Simulation summary

Q: What does r²SCAN+rVV10 give for triclinic At4Cl [P1]?
A: The calculated density is 5.93 g/cm3 and the DFT+SOC formation energy is -0.082 eV/atom.

Task: estimate the r²SCAN result for monoclinic MgAu2Ge [P21/m].
Answer: width of the hyperbolic region 0.00 eV and average interband contribution to Im(ε) in the 800–2500 nm range 44

Task: estimate the r²SCAN result for Sc4Ru2Zn [R-3m].
Answer: Bader partial charge averaged over Sc sites 1.41 e, Bader partial charge averaged over Ru sites -2.41 e and Bader partial charge averaged over Zn sites -0.80 e

Task: estimate the r²SCAN result for tetragonal Ca4Al2N [I41/amd].
Answer: real part of the dielectric function at 633 nm 2.6 and imaginary part of the dielectric function at 633 nm 13

Q: What does HSE give for triclinic C16H13N3O2 [P-1]?
A: The computed bandgap is 2.80 eV.

Task: estimate the r²SCAN result for orthorhombic Mg2RhO2(BO3) [Pbam].
Answer: ratio of bulk to shear moduli (K/G) 1.96, longitudinal wave velocity 7.97 km s⁻¹, speed of sound (transverse waves) 4.39 km s⁻¹, average speed of sound 4.90 km s⁻¹, θ_D 685 K and theoretical minimum κ_L 2.1 W/m·K

Q: What does r²SCAN give for Ti4AuC2P [P-6m2]?
A: The Drude plasma energy ħΩ_p is 3.24 eV, the square root of the mean-square Fermi velocity is 2.85 ×10⁵ m/s, the ρ·λ is 14.5 ×10⁻¹⁶ Ω m², the minimum unscreened plasma frequency is 1.74 eV, the max. plasma freq. is 3.77 eV and the resistivity scaling figure of merit ρλ for the best axis is 11.0 ×10⁻¹⁶ Ω m².

Q: What does r²SCAN give for rhombohedral RhPt3Al4 [R3]?
A: The worst-axis ρ_0λ is 14.0 ×10⁻¹⁶ Ω m².

Q: What does r²SCAN give for monoclinic C2S [P21/m]?
A: The elastic modulus c11 is 171 GPa, the elastic modulus c12 is 86.1 GPa, the elastic modulus c13 is 93.7 GPa, the elastic modulus c22 is 228 GPa, the elastic modulus c23 is 83.8 GPa and the elastic modulus c33 is 107 GPa.

Q: What does r²SCAN give for tetragonal Pd6SnTeS [I4mm]?
A: The Te 5s electron count per atom (filled states) is 1.8, the tellurium 5s band centre (filled states only, Fermi level at zero) is -12.20 eV, the Te 5p electron count per atom (filled states) is 4.0, the tellurium 5p band centre (filled states only, Fermi level at zero) is -4.29 eV, the S 3p electron count per atom (filled states) is 4.5 and the sulfur 3p band centre (filled states only, Fermi level at zero) is -4.76 eV.

Task: estimate the r²SCAN result for monoclinic BaCu3As2 [C2/m].
Answer: unscreened Drude plasma frequency ħω_p 3.01 eV, minimum Drude plasma frequency over polarization directions 1.99 eV, energy of the lowest-lying plasmon 12.91 eV, solar absorptance of an opaque sample 59 %, visible light transmittance of a 10 nm film 36 % and width of the hyperbolic region 0.00 eV

Q: What does r²SCAN+rVV10 give for TlHg2PaCl6 [Fm-3m]?
A: The formation energy from the elements is -1.46 eV/atom.

Task: estimate the r²SCAN result for tetragonal MgIrGa5 [P4/mmm].
Answer: Ir 5d contribution to N(E_F) in states per eV per Ir atom 0.38, Ga 4s contribution to N(E_F) in states per eV per Ga atom 0.087 and Ga 4p contribution to N(E_F) in states per eV per Ga atom 0.17

Task: estimate the r²SCAN result for monoclinic ScHf3Pd4 [Pm].
Answer: width of the hyperbolic region 0.00 eV and average interband contribution to Im(ε) in the 800–2500 nm range 39

Q: What does r²SCAN give for tetragonal Ag2Au9Zn [P4/mmm]?
A: The absorption cross section per unit volume of a small sphere in water from 400 to 700 nm is 32 μm²/μm³ and the absorption cross section per unit volume of a small sphere in water from 700 to 1350 nm is 1.0 μm²/μm³.

Q: What does r²SCAN+rVV10 give for orthorhombic MgSb [Pbca]?
A: The absolute value of the nuclear quadrupole coupling constant of antimony is 543 MHz and the highest-frequency Sb NQR line is 163 MHz.

Task: estimate the r²SCAN+rVV10 result for triclinic C11H9AuCl3N [P-1].
Answer: electron effective mass 35.00 m₀

Q: What does r²SCAN+rVV10 give for triclinic Rb2AgNp3S8 [P1]?
A: The energy above the convex hull is 113 meV/atom, the E_coh per atom is 4.64 eV/atom and the calculated density is 4.90 g/cm3.

Q: What does r²SCAN give for orthorhombic Y2Ru5Zn5 [Pmmm]?
A: The worst-axis ρ_0λ is 17.8 ×10⁻¹⁶ Ω m² and the degree of spin polarization of the current is 6 %.

Task: estimate the r²SCAN result for Zr3SiN [Cmcm].
Answer: Bader partial charge averaged over Zr sites 1.31 e, Bader partial charge averaged over Si sites -1.99 e and Bader partial charge averaged over N sites -1.93 e

Task: estimate the r²SCAN result for rhombohedral La2PdAl3 [R-3m].
Answer: unscreened Drude plasma frequency ħω_p 4.32 eV, minimum Drude plasma frequency over polarization directions 4.15 eV, energy of the lowest-lying plasmon 12.89 eV, −ε_1/ε_2 at 633 nm 0.27, solar absorptance of an opaque sample 36 % and visible light transmittance of a 10 nm film 20 %

Task: estimate the r²SCAN result for monoclinic Y2Pd3Zn5 [C2/c].
Answer: formation energy from the elements -0.60 eV/atom

Q: What does r²SCAN+rVV10 give for C12H18O4 [Cc]?
A: The C 2p electron count per atom (filled states) is 2.8, the band center ε_2p − E_VBM of occupied C states is -4.86 eV, the H 1s electron count per atom (filled states) is 0.7, the band center ε_1s − E_VBM of occupied H states is -5.15 eV, the O 2p electron count per atom (filled states) is 4.6 and the band center ε_2p − E_VBM of occupied O states is -3.86 eV.

Task: estimate the r²SCAN result for orthorhombic diruthenium trisilicide.
Answer: m_h* (∥ b) 0.17 m₀, m_h* along c 0.51 m₀ and hole effective mass along a 0.51 m₀
In experiments on it, the hole mass is 7.5 m_e (orthorhombic, derived from temperature dependence of transport, Hall mobility and Seebeck) and the hole mass is 7.5 m_e (orthorhombic, Hall mobility and Seebeck).

Task: estimate the r²SCAN result for tetragonal Zr4PdGe [P4/mcc].
Answer: mean atoms-in-molecules (AIM) basin volume for Zr 19.0 Å^3, mean atoms-in-molecules (AIM) basin volume for Pd 22.6 Å^3 and mean atoms-in-molecules (AIM) basin volume for Ge 22.5 Å^3

Task: estimate the r²SCAN result for BaAg2GaF8 [P-1].
Answer: pressure derivative of the band gap 34.2 meV/GPa, computed bandgap volume deformation potential α_V -1.32 eV, computed volume deformation potential of the minimum direct band gap -1.02 eV, relative change in magnetic moment per unit volumetric strain, (dM/M)/(dV/V) -0.07 and incompressibility K 38.5 GPa

Q: What does r²SCAN+rVV10 give for orthorhombic BaThS3 [Pnma]?
A: The mean atoms-in-molecules (AIM) basin volume for Ba is 25.7 Å^3, the mean atoms-in-molecules (AIM) basin volume for Th is 20.8 Å^3 and the mean atoms-in-molecules (AIM) basin volume for S is 29.7 Å^3.

Q: What does r²SCAN give for the 189Os Mössbauer spectrum of Ta2OsB2 [P4/mnc]?
A: The osmium isomer shift δ_IS (rel. to Ir-189 source) is -0.43 mm/s.

Task: estimate the r²SCAN+rVV10 result for triclinic KC6O3NH2Cl2 [P-1].
Answer: effective mass of holes at 21° to the a-axis 1.1 m₀ and m_h* at 3° from [1−10] 2.3 m₀

Q: What does r²SCAN+U give for orthorhombic MgZnV4O10 [Amm2]?
A: The max. atomic-sphere spin moment m_s is 0.72 μ_B, the splitting between spin-up and spin-down bands averaged over the top 1 eV of filled states is 0.001 eV, the mean spin-splitting energy over the first 1 eV of the unoccupied bands is 0.003 eV and the energy of the lowest competing magnetic order relative to the lowest altermagnetic order is 0.5 meV per magnetic atom.

Q: What does HSE give for monoclinic RbBiGeS4 [P21/c]?
A: The computed bandgap is 2.58 eV.
Experiment gives RbBiGeS4 (monoclinic) a band gap of 2.23 eV.

Q: What does r²SCAN give for orthorhombic Ca8Mg2In [Imm2]?
A: The volume per atom is 36.1 Å³ per atom.